When potassium iron gallium fluoride (KFeGaF6) in C2/c is calculated with r2SCAN+U, the magnetisation is 0.34 T.